Crystal; Symmetry; Case; Method; DOS near EF (about ±0.2 eV) [states/eV per atom]; DOS spin polarization near EF [%]; Largest local magnetic moment (spin contribution) [μB]
CoPt₃Ni₂ (010) surface; Cmmm, no. 65; 5.7 Å film; GAM; 1.391; -78.39; 2.196